[r²SCAN+SOC] ordered Hf₂Se₀.₅S₀.₅ (P-6m2, hexagonal), N at the S position (N_S), 1 in 4 (remark: doubtful: it includes the strain energy of another functional's geometry): substitution energy = 1.0 eV
[r²SCAN+SOC] pentaniobium trisilicide (Fmmm, orthorhombic), Mg at the Nb position (Mg_Nb) (11-fold site), 1 in 20 (remark: doubtful: it includes the strain energy of another functional's geometry): substitution energy = 1.7 eV
[DFT-LDA] IrBa₂O₄ (I4/mmm, tetragonal), Fe at the Ir position (Fe_Ir), 1 in 5 (remark: doubtful: it includes the strain energy of another functional's geometry): substitution energy = -1.8 eV
[DFT-LDA] InSbSe, Te at the Sb position (Te_Sb) (site 2 of 2) in a sheet, 1 in 12 (remark: doubtful: it includes the strain energy of another functional's geometry): substitution energy = 0.5 eV
[PET-OMat-S (machine-learned potential)] PdZrAs (P6₃/mmc, hexagonal), Y at the Zr position (Y_Zr) (site 1 of 2), 1 in 16: substitution energy = -1.0 eV
[DFT (PBEsol)] manganese(II) selenide (I-4m2, tetragonal), Al at the Mn position (Al_Mn), 1 in 16: substitution energy = -0.3 eV
[HSE06 hybrid DFT] ZrWO4 (I41/amd), Nb substituting for Zr, 1 in 4 (remark: doubtful: it includes the strain energy of another functional's geometry): substitution energy = 3.7 eV
[mBEEF] SbSeCl, S at the Se position (S_Se) in a sheet, 1 in 10 (remark: doubtful: it includes the strain energy of another functional's geometry): substitution energy = -0.1 eV
[PET-OMat-S (machine-learned potential)] barium metaniobate (Pbam, orthorhombic), Re at the Nb position (Re_Nb), 1 in 8: substitution energy = 4.5 eV
[OFR2] ordered ZnSn₀.₅Ge₀.₅As₂ (I-4, tetragonal), Pb at the Sn position (Pb_Sn), 1 in 5 (remark: doubtful: it includes the strain energy of another functional's geometry): substitution energy = 0.6 eV
[r²SCAN-L] ordered CaPd₂Sn₀.₅Si₁.₅ (P-4m2, tetragonal), Ge at the Si position (Ge_Si) (5-fold site), 1 in 12 (remark: doubtful: it includes the strain energy of another functional's geometry): substitution energy = 0.1 eV
[DFT (PBEsol)] Mg13Ag2 (P-1), In substituting for Ag, 1 in 6: substitution energy = 0.2 eV
[HSE06 hybrid DFT] rocksalt cadmium(II) selenide, As at the Cd position (As_Cd), 1 in 16 (remark: doubtful: it includes the strain energy of another functional's geometry): substitution energy = 1.6 eV
[PET-OMAD-S (machine-learned potential)] In2GaAs3 (R3), Sn substituting for In (site 2 of 2), 1 in 8: substitution energy = 0.5 eV
[HSE06 hybrid DFT] SnSrSeTe (Pmm2, orthorhombic), La at the Sr position (La_Sr), 1 in 8 (remark: doubtful: it includes the strain energy of another functional's geometry): substitution energy = 0.3 eV
[r²SCAN+rVV10] PbZrSr₂O₆ (P2₁/c, monoclinic), La at the Zr position (La_Zr), 1 in 4 (remark: doubtful: it includes the strain energy of another functional's geometry): substitution energy = 4.3 eV
[r²SCAN+SOC] MgLa2Ir3Ge4 (P-4m2), Cd substituting for Mg, 1 in 4 (remark: doubtful: it includes the strain energy of another functional's geometry): substitution energy = 0.6 eV
[MACE-MPA-0 (machine-learned potential)] chalcopyrite silver aluminum diselenide (I-42d, tetragonal), C at the Se position (C_Se), 1 in 16: substitution energy = 3.7 eV
[r²SCAN+rVV10] Al₃FeLa₃Si₂ (P31m, trigonal), Ge at the Si position (Ge_Si), 1 in 6 (remark: doubtful: it includes the strain energy of another functional's geometry): substitution energy = -0.4 eV
[DFT (PBEsol)] Sc₅Si₃ (P6₃/mcm, hexagonal), Ca at the Sc position (Ca_Sc) (8-fold site), 1 in 30: substitution energy = 1.3 eV
[PET-MAD-S 1.6+D3(BJ) (machine-learned potential)] chalcopyrite silver gallium diselenide (I-42d, tetragonal), Cu at the Ag position (Cu_Ag), 1 in 10: substitution energy = 0.0 eV
[PET-OMat-S (machine-learned potential)] C40 chromium disilicide, vanadium at the Si position, 1 in 18: substitution energy = 0.6 eV
[rVV10] 1T-SnSe2 (P-3m1), Rh substituting for Sn, 1 in 9: substitution energy = -0.4 eV
[PET-OMat-S (machine-learned potential)] SrCa3Sn4O12 (Pm), In substituting for Sn (site 2 of 2), 1 in 8: substitution energy = 1.6 eV
[DFT (PBEsol)] alpha-PbO2-type germanium oxide (Pbcn, orthorhombic), P at the O position (P_O), 1 in 16: substitution energy = 6.3 eV
[DFT (PBEsol)] RuTaK₂O₆ (Fm-3m, cubic), Mo at the Ta position (Mo_Ta), 1 in 4 (remark: not the ground state; doubtful): substitution energy = 2.5 eV
[HSE06 hybrid DFT] CuGa2Te4 (P-42m), Sb substituting for Te, 1 in 16 (remark: doubtful: it includes the strain energy of another functional's geometry): substitution energy = 0.6 eV
[r²SCAN-L] SrCaIr2Si2 (P4mm), Co substituting for Ir, 1 in 8 (remark: doubtful: it includes the strain energy of another functional's geometry): substitution energy = 0.9 eV
[HSE06 hybrid DFT] Ta₂BaKO₆ (I4/mmm, tetragonal), N at the O position (N_O), 1 in 18: substitution energy = 2.6 eV
[MS1] Al₃Ga₃PAs₅ (P1, triclinic), S at the As position (S_As) (site 2 of 5), 1 in 10 (remark: doubtful: it includes the strain energy of another functional's geometry): substitution energy = 0.4 eV
[DFT (PBEsol)] ZnNi₄U (F-43m, cubic), Lu at the U position (Lu_U), 1 in 4: substitution energy = -1.2 eV
[DFT (PBEsol)] copper zinc tin sulfide (I-4, tetragonal), Ge at the Zn position (Ge_Zn), 1 in 4: substitution energy = 2.1 eV